Compound	Space group	System	Method	Remark	Result
Rh(CH$_2$CHCH$_2$)$_3$ on NH/Rh(211) at a precoverage of 7.9 NH/nm²	-	cell cross-section 1.78 nm^2	r2SCAN+rVV10//rev-vdW-DF2	the same calculation in rev-vdW-DF2 missed its lab check on clean surfaces; an adsorbed state may be short-lived; the slab's lower magnetic state isn't used	adsorption energy ΔE$_{ads}$ (exothermic negative) -2.24 eV
amorphous Hf2Si2O5N2	-	reaction Si-O + H2 → Si-H + H-O of one molecule with one Si-O bond, at one 1.63 Å bond picked as typical, with the attacked Si bonded to 1 O and 3 N, and the leaving O to 2 Si at an angle of 132° to the bond	r2SCAN+rVV10	a learned potential made the glass	ZPVE contribution to the reactant-complex energy (w.r.t. the infinitely separated molecule and glass) 0.12 eV
GaN(0001) with its top Ga layer fully capped by OH and H$_2$O in a 3:1 ratio	-	surface O atom (bonded to Ga, and to Si of the adsorbate; level with the adsorbate-free surface's top heavy atom) beside the adsorbed product of the step O-H* + SiH3(NiPr2) → O-SiH3* + HNiPr2, adsorbed at a surface density of 0.95 × 10¹⁴ per cm²	r2SCAN on r2SCAN+rVV10 geometries	the slab has an unscreened polarization field; the surface is metastable, as it has a lower form; the product may have lower forms	Bader charge on O in the ground state -1.51 e; QTAIM charge of O in the presence of the core hole, including the hole's charge -0.87 e
ZnInGaO4	R3m	Au on In's site, ordered model, neutral, 1e20 defects/cm³, 300 K, relaxation-time approximation	PBEsol (partly with r2SCAN force constants) + T-matrix and Boltzmann transport	the same calculation in r2SCAN missed its lab check; the real, disordered material conducts heat much less well	50% accumulation frequency of the lattice thermal conductivity 1.5 THz; MFP at the 50% point of the phonon thermal conductivity accumulation function 210 nm
wurtzite AlN	P63mc	C on N's site next to Ca on Al's site, charge -1, spin 1/2, about C3v symmetry, nucleus: Ca with 3 N at 2.19 to 2.20 Å and 1 C at 2.25 Å, part of the defect, 2.25 Å from the atom with the most spin	PBEsol on HSE06 geometries	-	⁴³Ca quadrupolar coupling constant C$_Q$ -4.01 MHz; spin density integrated over the atom's Voronoi cell 0.085 electrons
corundum (Al$_2$O$_3$)	-	vacancy–Ga complex (V$_\text{Al}$–Ga$_\text{Al}$), charge -1, spin 1, about C1 symmetry, nucleus: O with 4 Al at 1.86 to 2.04 Å, 9.21 Å from the atom with the most spin	r2SCAN on HSE06 geometries	in a test radical the isotropic part was over 25% off the all-electron value	isotropic part of the ¹⁷O hyperfine tensor -11.3 MHz; anisotropic part b of the ¹⁷O hyperfine interaction (A∥ = a$_{iso}$ + 2b) -11.2 MHz
reaction Ru(Me-amd)(CO)2* → Ru(CO)2* + Me-amd* on Al/Ru-terminated RuAl(110)	-	Me-amd: N,N'-dimethylacetamidinate	RPBE//rev-vdW-DF2	this method puts whole depositions too far uphill	reaction energy with each species adsorbed separately -0.05 eV
reaction Pt(cod)* + O* → Pt* + cyclo[CH(O)CH$_2$CH$_2$CHCHCH$_2$CH$_2$CH]* on Pt(111)	-	cod: 1,5-cyclooctadiene	harmonic transition-state theory on optB88-vdW//rev-vdW-DF2	the same calculation in rev-vdW-DF2 missed its lab check on barriers; the saddle is only one stage's, and another may be higher; DFT didn't follow the whole path	log10 of the forward rate constant in s⁻¹ at 200 °C, per site at unit coverages -14.8; log10 of the forward rate constant in s⁻¹ at 300 °C, per site at unit coverages -10.2; log10 of the forward rate constant in s⁻¹ at 400 °C, per site at unit coverages -6.9; log10 of the reverse reaction rate per site in s⁻¹ at unit coverages and 300 °C 3.0
diamond cubic Si	-	Co–Ga complex (Co$_\text{i}$–Ga$_\text{Si}$), charge 0, spin 1, about C3v symmetry, nucleus: Si with 4 Si at 2.34 to 2.39 Å and 1 Co at 2.45 Å, 2.45 Å from the atom with the most spin, mean of 3 alike	HSE06	-	spin density integrated over the atom's Voronoi cell 0.021 electrons; site-projected net spin of s character (PAW sphere) 0.002 electrons; PAW-sphere p spin population of the atom 0.015 electrons; d-projected spin magnetization within the atom's PAW sphere -0.003 electrons
O vacancy near the interface of SiO$_2$ deposited on the polar faces of GaN	-	3.0 Å into the amorphous SiO2 from interface 1, the Ga face, (0001), of GaN against SiO2, total charge 0, reaction: Si-Si + H2O → Si-OH + H-Si	r2SCAN	one path at one site in one model; may include a change elsewhere in the stack; only H's modes are counted; not checked against measurements	zero-point vibrational energy (ZPVE) correction to the forward barrier height, with H -0.158 eV; forward-barrier shift from zero-point motion with deuterium -0.112 eV; ZPE(transition state) − ZPE(final state) for hydrogen -0.097 eV; change in reverse barrier height due to zero-point energy, D case -0.068 eV; change in reaction energy due to zero-point energy, for hydrogen -0.062 eV; zero-point energy contribution to ΔE of reaction, with deuterium -0.044 eV
H-passivated Ge(111) surface with one H bonded to each top-layer Ge	-	band of the skeletal bend at Hf bonded to Ge and three N (mixed with the skeletal bend at N bonded to two C and Hf; torsion of CH3 bonded to N; one mode per cell) at the reacting site after the step Ge-H* + Hf(NMe2)4 → Ge-Hf(NMe2)3* + HNMe2, supercell cross-section 1.2 nm²	PBEsol	the product may have lower forms	harmonic frequency ω 300 cm⁻¹
CO$_2$ on tetragonal WSi$_2$(112), Si-terminated, precovered with CO (9.6 nm⁻²)	-	cell cross-section 1.24 nm^2	rev-vdW-DF2	this method missed its lab check on clean surfaces; the surface itself rearranges; the layer rearranges into a lower form than its reference; an adsorbed state may be short-lived; the layer has a lower arrangement that the search missed; the search may have missed a lower arrangement of the layer; may include a further rebuilding of the surface; the layer is metastable; it binds differently on the clean surface	adsorption energy difference from the bare surface (positive if weaker) 1.61 eV
C replacing one Si atom near the interface of the HfO$_2$/Si(001) stack after H addition	-	d = 3.2 Å into Si, interface 1: upper Si(001)/HfO$_2$	r2SCAN	one site in one model; the passivant doesn't stay bonded at the defect; its depth differs with its charge; not checked against measurements	hydrogen binding energy referenced to the free atom for a Fermi level at the silicon valence band edge (positive when bound) 3.12 eV; E$_b$ vs. free H atom (E$_F$ at Si midgap, positive if bound) 2.74 eV; H binding energy with respect to the isolated atom, Fermi energy at the conduction-band edge of Si (positive if binding is favourable) 2.37 eV
fluorosilicate glass (SiOF) with 7% F (modelled as Si36F8O68)	-	reaction Si-O + H2S → Si-SH + H-O of one molecule with one Si-O bond, at one 1.62 Å bond picked as typical, with the attacked Si bonded to 4 O, and the leaving O to 2 Si at an angle of 142° to the bond, in the product	r2SCAN+rVV10	the glass is a bond-switching model	distance between the attacked Si and the leaving O 3.29 angstrom; d(Si–S) between the attacked atom and the S from the molecule 2.11 angstrom; S–H distance (S from the molecule, H the transferred atom) 2.21 angstrom; O(leaving)–H(transferred) distance 0.97 angstrom
amorphous InGaO_x (In/Ga = 1/5)	-	In atom (bonded to 5 O; 3.75 Å from the defect) at an O vacancy (charge +2; the missing O was bonded to 3 Ga; nearest metals Ga at 2.1 Å, Ga at 2.5 Å, Ga at 2.8 Å, Ga at 3.1 Å and Ga at 3.2 Å)	r2SCAN	not checked against measurements; a learned potential made the glass; without the cell's charged background, about 0.2 eV higher per unit of positive charge; with the core hole its sign may differ	ΔE$_B$(In 1s, initial state) with respect to the pristine-film In average -0.16 eV; initial-state contribution to the In 1s binding energy shift, referenced to the same atom with no defect present -0.04 eV
V_As+N near the interface of Al$_2$O$_3$ and Ga-terminated GaAs(001)	-	1.7 Å into GaAs from interface 1 (cation-terminated top (001) face of GaAs, in contact with Al$_2$O$_3$)	r2SCAN	one site in one model; the defect moves or rebonds away from this site; includes a wider rearrangement of the stack; a lower state of another sort isn't counted; not checked against measurements	N BE w.r.t. isolated atom (Fermi level at GaAs VB maximum, positive = bound) 5.19 eV; BE w.r.t. free N atom (positive = bound, midgap E$_F$ in GaAs) 5.62 eV
adsorbed NH on the (100) surface of iridium	-	cell cross-section 1.19 nm^2	rev-vdW-DF2	lies above a mixture of thinner and denser layers in rev-vdW-DF2	average formation energy per adsorbate at a coverage of 11.8 nm⁻², relative to gas-phase NH$_3$ and H$_2$ 0.33 eV
zinc-blende InP	No. 216	O–Be complex (O$_\text{P}$–Be$_\text{In}$), charge +2, atom: P with 1 O at 1.61 Å and 3 In at 2.55 to 2.60 Å, 1.6 Å from the defect	r2SCAN	-	ground-state Bader charge of P 0.38 e; change in P Bader charge relative to the perfect crystal 1.20 e
amorphous GaZnO_x (Ga/Zn = 5/1)	-	Ga atom (bonded to 5 O; 3.26 Å from the defect) at an O vacancy holding two H (charge 0; as two H on metals; the missing O was bonded to 3 Ga; nearest metals Ga at 1.8 Å, Ga at 2.1 Å, Ga at 2.2 Å, Ga at 3.1 Å and Zn at 3.4 Å)	r2SCAN	such values missed their lab check; a learned potential made the glass	⁷¹Ga quadrupole coupling C_Q (eQV_zz/h) -12.9 MHz; quadrupole asymmetry parameter η 0.77
near-interface Si dangling bond with three O back-bonds at SiO$_2$/Si-strained Si$_{0.75}$Ge$_{0.25}$(110)	-	4.3 Å into the amorphous SiO2 from interface 2, total charge 0, reaction: Si-H → bare Si + H on a nearby anion	HSE06 + transition-state theory with a kT/h prefactor	one path at one site in one model; the products have a lower arrangement; this method missed its lab check	log10 of the backward rate constant in s⁻¹, including ZPE correction, at 125 °C 5.1; log10 of the backward rate constant in s⁻¹, including ZPE correction, at 400 °C 8.5
wet-etch step in which HF in water breaks the Mo-O bond of the MoO$_3$ cluster model MoO$_2$(OH)-OMoO$_2$OH	-	1 M etchant, 3 more waters treated explicitly, bond from the metal to the incoming group forms first	DLPNO-CCSD(T)/CBS//B3LYP-D4 plus ωB97M-V/SMD solvation	this method missed its lab check; includes the metal's uptake of water; the metal may hold too few waters; forms with a further bridge, which can be much lower, were left out	free energy of the pre-reaction complex with respect to the isolated reactants at 25 °C 2.3 kJ mol⁻¹; Gibbs free energy of TS2 (Mo–O bond cleavage with H transfer) relative to the separated reactants at 25 °C 18.8 kJ mol⁻¹; G(product complex) − G(separated reactants) at 25 °C 3.9 kJ mol⁻¹
amorphous InGaO_x (In/Ga = 1/2)	-	O atom (bonded to 2 In and 2 Ga; 2.72 Å from the defect) at an O vacancy holding two H (charge 0; as two H on metals; the missing O was bonded to 3 Ga; nearest metals Ga at 1.9 Å, Ga at 2.3 Å, Ga at 2.4 Å, Ga at 2.9 Å and Ga at 3.0 Å)	HSE06 on r2SCAN geometries	such values missed their lab check; a learned potential made the glass	¹⁷O QCC (C_Q) -1.64 MHz
gas-phase ligand exchange NiH(tmeda)Cl + SiH4 → NiH2(tmeda) + SiH3Cl	-	tmeda: tetramethylethylenediamine	ωB97X-D3(BJ)	-	r(Ni–H) for the bond formed in the first product 1.46 angstrom; Mayer bond order (MBO) of the newly formed Ni–H bond in the first product 0.97; first product's Hirshfeld charge on nickel -0.15 e; length of the newly formed Si–Cl bond in the second product 2.05 angstrom; Mayer bond order of the second product's new silicon–chlorine bond 1.13; net charge on Si in the second product from Hirshfeld population analysis 0.34 e
H-passivated InN(0001), except at the reaction site	-	reaction AlCl3(g) + NH2* → NH(AlCl2)* + HCl(g) (exchange with a surface group; the two bonds swap partners) at a surface In atom, H on 3 of every 4 surface atoms, including a neighbouring In, 1.30 nm² slab cell	r2SCAN+rVV10	not checked against measurements; a higher saddle may lie on the way; other bonds change too; the saddle covers only a later part of the step; the saddle may be that of another motion; the surface rearranged as it relaxed	transition-state energy relative to an intermediate 2.74 eV; transition-state energy relative to the separated reactants -0.45 eV; overall barrier height, largest energy difference between any state and a later, higher one, counting desorption 2.95 eV